Calculated properties

BiNa$_{2}$AsSe$_{4}$ (space group P2/m, No. 10) by r2SCAN+rVV10 → m$_{h}$* (∥ b) 0.58 mₑ, m* of holes at 7° from the a-axis 1.3 mₑ, effective mass of holes at 7° to the ab-plane normal 3.7 mₑ
layered double perovskite CdCs$_{4}$Sb$_{2}$Cl$_{12}$ by r2SCAN+rVV10 → effective hole mass parallel to the ab plane 1.3 mₑ, hole effective mass along c 1.6 mₑ
ordered Mg$_{0.2}$Cd$_{0.8}$S (space group R3m, No. 160) by r2SCAN+rVV10 → effective hole mass parallel to the ab plane 0.85 mₑ, hole effective mass along c 21 mₑ
C$_{16}$H$_{16}$Br$_{2}$O$_{4}$S$_{2}$ (space group C2/c, No. 15) by r2SCAN+rVV10 → m* of holes at 19° from the a-axis 1.7 mₑ, effective mass of holes at 19° to the ab-plane normal 11 mₑ, m$_{h}$* (∥ b) 13 mₑ